When gaseous Zn(OH)(acac)⁺ (doublet, cation of: (acetylacetonato)(hydroxo)zinc) is calculated with ωB97X-D3(BJ), the minimum center–ligand bond length r(Zn–O) is 1.763 Å, the longest centre–ligand distance r_max(Zn–O) is 2.010 Å, the minimum bond angle θ(O–Zn–O) is 89 deg and the largest ∠O–Zn–O is 144 deg.
When gaseous Zn(OSiMe3)2⁻ (doublet, anion of: bis(trimethylsiloxo)zinc) is calculated with ωB97X-D3(BJ), the minimum center–ligand bond length r(Zn–O) is 1.910 Å, the longest centre–ligand distance r_max(Zn–O) is 1.917 Å and the angle O-Zn-O is 110 deg.
When gaseous Zn(acac)2(NHMe2) (acac: acetylacetonato) is calculated with PBE0-D3(BJ), the shortest Zn–O bond distance between the central atom and a ligand is 1.970 Å, the maximum Zn-O distance between the central atom and its ligands is 2.078 Å, the interatomic distance between the central zinc atom and the nitrogen atom of the ligand is 2.112 Å, the partial charge on the central Zn from IAO population analysis is 1.52 e and the Bader charge of the central Zn atom is 1.38 e.
When gaseous Zn(OH)(acac) (name: (acetylacetonato)(hydroxo)zinc) is calculated with ωB97X-D3(BJ), the minimum center–ligand bond length r(Zn–O) is 1.802 Å, the longest centre–ligand distance r_max(Zn–O) is 1.940 Å, the minimum bond angle θ(O–Zn–O) is 96 deg and the largest ∠O–Zn–O is 134 deg.